Simulation summary

[r2SCAN] NiCaSb2(100) (No. 129), 10.8 Å thick film: avg. NN distance r_NN = 2.750 Å, height difference between the highest and lowest nuclei in the film = 9.189 Å, separation of the closest pair of atoms = 2.414 Å